Calculated properties

diamond cubic silicon (Fd3̄m), Ni_Si, in its lowest form at each charge / DD-r²SCAN (remark: the spin is unsure) / lowest eigenvalue of the elastic dipole tensor in charge state 0 (positive for lattice expansion): -10.4 eV / median of the three elastic dipole tensor eigenvalues for the defect with charge 0 (positive when the crystal tends to expand): -9.9 eV / maximum eigenvalue of the elastic dipole tensor Pij for q = 0 (positive = expansive): 4.7 eV
wurtzite zinc oxide, Mo_Zn, in its lowest form at each charge / HSE06 (remark: not checked against measurements) / lowest principal value of the defect elastic dipole, q = +2, Fermi energy at the valence-band maximum (expansion positive): 6.8 eV / intermediate principal value of the elastic dipole tensor (positive = expansive) for charge state +2, Fermi level at the VBM: 12.7 eV / highest principal component of the elastic dipole tensor, P_max (charge state +2, Fermi level at the valence band maximum, positive for expansion of the host): 12.7 eV